Computed values

Calculations on the reaction CH3CCH* → CH2CCH* + H* on Mo(111) with r²SCAN+rVV10//rev-vdW-DF2 (remark: the same calculation in rev-vdW-DF2 missed its lab check) yield a barrier height from the adsorbed reactant to the transition state of 0.49 eV and a transition-state energy relative to the gas-phase reactant of -3.01 eV.
Calculations on cyclo[CH(O)CHCHCHCHCH]* → cyclo[CCHCH(O)CHCHCH]* + H* on Ir(111) with RPBE//rev-vdW-DF2 yield a barrier height from the adsorbed reactant to the transition state of 1.09 eV.
With optB88-vdW//rev-vdW-DF2, we obtain for *AlH2Cl → *AlH2 + *Cl over Cu(111) (remark: the same calculation in rev-vdW-DF2 missed its lab check) a barrier height from the adsorbed reactant to the transition state of 0.49 eV and a transition-state energy relative to the gas-phase reactant of -1.04 eV.
Calculations on SiH3F(ads) → SiH3(ads) + F(ads) on Si-terminated C54-phase TiSi2(111) with optB88-vdW//rev-vdW-DF2 (remark: the same calculation in rev-vdW-DF2 missed its lab check; the saddle has no imaginary mode on a rigid slab) yield a barrier height from the adsorbed reactant to the transition state of 0.50 eV and a transition-state energy relative to the gas-phase reactant of 0.12 eV.
Calculations on Al(C2H5)2Cl* → Al(C2H5)2* + Cl* on the Al-terminated θ-CuAl2(001) surface with rev-vdW-DF2 (remark: this method missed its lab check; the top lies below the separated reactants or products) yield a barrier height from the adsorbed reactant to the transition state of 0.29 eV and a transition-state energy relative to the gas-phase reactant of -1.21 eV.
With optB88-vdW//rev-vdW-DF2, we obtain for the reaction CH2NH2* → CHNH2* + H* on Mo/Si-terminated tetragonal MoSi2(110) (remark: the same calculation in rev-vdW-DF2 missed its lab check) a barrier height from the adsorbed reactant to the transition state of 0.92 eV.
Calculations on hydrogen loss from adsorbed CH3CCHC (CH3CCHC* → CH2CCHC* + H*) on the Ni/Si-terminated NiSi(010) slab with bulk axes b < a < c with RPBE//rev-vdW-DF2 yield a barrier height from the adsorbed reactant to the transition state of 1.15 eV.
Calculations on the reaction CHC* → C2* + H* on Al/Co-terminated CoAl(110) with r²SCAN+rVV10//rev-vdW-DF2 (remark: the same calculation in rev-vdW-DF2 missed its lab check; the slab's lower magnetic state isn't used) yield a barrier height from the adsorbed reactant to the transition state of 1.34 eV.